Calculated properties

| formula | symmetry | case | method | bulk modulus [GPa] | experimental value |
|---|---|---|---|---|---|
| Lu2Pd2Sn | P4/mbm | - | PET-OMat-S (machine-learned potential) | 91 | - |
| aluminum antimonide | - | - | CHGNet 0.3.0+D3(BJ) (machine-learned potential) | 54 | bulk modulus = 56 GPa |
| TaWAl6 | No. 123 | - | DFT (PBEsol) | 146 | - |
| BaSr2Zr3O9 | No. 65 | - | rigid-ion Morse (force field) | 181 | - |
| ZrHf3O8 | No. 21 | - | SevenNet-l3i5+D3(BJ) (machine-learned potential) | 186 | - |
| TaNb2N3 | P-6m2 | - | DFT (PBE) | 321 | - |
| diamond-cubic Ge | Fd-3m | at 8 GPa | PBE+D3(BJ) | 101 | Ge (diamond, Fd-3m) at ambient pressure: bulk modulus = 75 GPa (300 K) |
| Zr3Nb3SnSb | R3 | - | PET-OMat-S (machine-learned potential) | 112 | - |
| CoNi3Ge2Si2 | No. 6 | - | PET-OMat-S (machine-learned potential) | 157 | - |
| Hg2SSe | No. 186 | - | Stillinger-Weber (force field) | 59 | - |
| InGa4AlN6 | Cm | - | PET-OMat-S (machine-learned potential) | 160 | - |
| Hf2TaNbN4 | No. 156 | P3m1-type order, 10% pairs of dissimilar atoms | PET-MAD-S 1.6 (machine-learned potential) | 245 | - |
| PbSn3O8 | No. 65 | - | DFT (PBE) | 154 | - |
| SnGeS4 | No. 164 | - | DFT-LDA | 44 | - |
| Mg7S4Se3 | No. 160 | - | PET-MAD-S 1.6+D3(BJ) (machine-learned potential) | 54 | - |
| PtAu | No. 166 | - | DFT (PBE) | 178 | - |
| 1T-vanadium disulfide | - | in the unit cell of TiS2 | rev-vdW-DF2 | 23 | - |
| YP | Fm-3m | - | DFT (PBEsol) | 92 | - |
| ZrWZn6 | P4/mmm | - | PET-OMat-S (machine-learned potential) | 123 | - |
| GaTaCl8 | No. 3 | - | PET-OMat-S+D3(BJ) (machine-learned potential) | 7 | - |
| alpha-tantalum metal | - | - | DFT (PBEsol) | 211 | bulk modulus = 200 GPa (bcc) |
| Cu2AlGaO4 | No. 149 | - | SevenNet-l3i5 (machine-learned potential) | 159 | - |
| 6R-calcium digermanide | - | - | DFT (PBEsol) | 54 | - |
| L12 MgAg3 | Pm-3m | - | CHGNet 0.3.0 (machine-learned potential) | 57 | - |